trigonal NbTaCN [P3m1], neutral carbon-on-nitrogen antisite, vs. pure elements, 36 atoms/cell | PET-MAD-S 1.6 (machine-learned potential) | formation energy E_f 2.31 eV
trigonal TiPtS4 (titanium platinum sulfide) [P-3m1], neutral platinum-on-titanium antisite, vs. pure elements, 24 atoms/cell | PET-OMAD-S (machine-learned potential) (remark: doubtful: it includes the strain energy of another functional's geometry) | formation energy E_f 3.30 eV
Bi2Sb2S3Se3 [Cm], neutral Se vacancy (site 2 of 3), 30-atom cell, from the pure elements | r2SCAN+rVV10 (remark: doubtful: it includes the strain energy of another functional's geometry) | formation energy E_f 1.66 eV
tetragonal InGaAl2Sb4 (indium gallium aluminum antimonide) [I-42m], neutral gallium-on-aluminum antisite, vs. pure elements, 32 atoms/cell | r²SCAN | formation energy E_f 0.09 eV
tetragonal Nb4CoP (niobium cobalt phosphide) [P4/mcc], neutral phosphorus vacancy, vs. pure elements, 24 atoms/cell | r²SCAN (remark: doubtful: it includes the strain energy of another functional's geometry) | formation energy E_f 3.07 eV
siderite (FeCO3) [R-3c], neutral C vacancy, 30-atom cell, from the pure elements | PBEsol (remark: doubtful) | formation energy E_f 2.20 eV
SiGe [I-4m2], neutral Ge vacancy (next to 4 Ge), 30-atom cell, Si-rich | PBEsol | formation energy E_f 2.52 eV
tetragonal ZrCuSi2 (zirconium copper silicide) [P4/nmm], neutral zirconium-on-copper antisite, vs. pure elements, 32 atoms/cell | PET-OMAD-S (machine-learned potential) | formation energy E_f 1.39 eV